[DFT-PBEsol] 3C-silicon carbide, S–vacancy complex (S_{Si}–V_{Si}), ground-state configuration along the migration path (remark: not checked against measurements): lowest eigenvalue of the elastic dipole tensor in charge state 0 (positive for lattice expansion) = -7.3 eV, intermediate eigenvalue of the elastic dipole tensor in charge state 0 (positive for lattice expansion) = -4.9 eV, largest principal value of the elastic dipole tensor in charge state 0 (positive for lattice expansion) = 0.3 eV
[DD-r²SCAN] monoclinic HfO2 (P21/c), F on O's site next to La on Hf's site, in its lowest form at each charge (remark: not checked against measurements): lowest of the three principal elastic dipole components, charge -2, Fermi level pinned to the VBM (positive = lattice dilation) = 16.3 eV, P2 (principal elastic dipole components ordered P1 ≤ P2 ≤ P3, positive = expansive), q = -2, EF = E_VBM = 20.7 eV, most positive principal value of the elastic dipole tensor for charge state -2, Fermi level pinned at the VBM (positive for an expansive defect) = 27.2 eV
[DD-r²SCAN] gallium(III) nitride (GaN), Cd–Ge complex (Cd_{Ga}–Ge_{Ga}), minimum-energy configuration at every charge state (remark: not checked against measurements): lowest of the three principal elastic dipole components, charge +1, Fermi level pinned to the VBM (positive = lattice dilation) = 7.5 eV, P2 (principal elastic dipole components ordered P1 ≤ P2 ≤ P3, positive = expansive), q = +1, EF = E_VBM = 9.4 eV, most positive principal value of the elastic dipole tensor for charge state +1, Fermi level pinned at the VBM (positive for an expansive defect) = 13.2 eV
[DD-r²SCAN] alpha-Al2O3 (R-3c), Zn on Al's site next to interstitial H, in its lowest form at each charge (remark: the supercell may bias an open shell's anisotropy; not checked against measurements): lowest of the three principal elastic dipole components, charge +1, Fermi level pinned to the VBM (positive = lattice dilation) = 9.7 eV, P2 (principal elastic dipole components ordered P1 ≤ P2 ≤ P3, positive = expansive), q = +1, EF = E_VBM = 16.1 eV, most positive principal value of the elastic dipole tensor for charge state +1, Fermi level pinned at the VBM (positive for an expansive defect) = 18.8 eV